{"formula": "monoclinic TiMoCN", "sg": "#8", "xc": "PBEsol", "theoretical band gap [eV]": 0.00}
{"formula": "Re2S3Se", "case": "2D sheet", "xc": "HSE06", "theoretical band gap [eV]": 0.00}
{"formula": "trigonal InAlPAs", "sg": "#156", "case": "+4.5% uniaxial strain along [11-20]", "xc": "HSE06@PBE", "theoretical band gap [eV]": 1.08}
{"formula": "tetragonal Sc2InAlN4", "sg": "#123", "xc": "PBE", "theoretical band gap [eV]": 0.91}